DFT results

bulk Cu (Fm-3m), etch reaction Cu(s) + 2 HCl(g) + 2 NH3(g) → CuCl2(NH3)2(g) + H2(g)
functional: r²SCAN+rVV10
overall reaction energy per atom removed: -0.89 eV

bulk solid phase of HfF4 (C2/c), etch reaction HfF4(s) + 2 HI(g) → HfF2I2(g) + 2 HF(g)
functional: rev-vdW-DF2//r²SCAN+rVV10
remark: only r2SCAN+rVV10 has a lab check's verdict
overall reaction energy per atom removed: 2.70 eV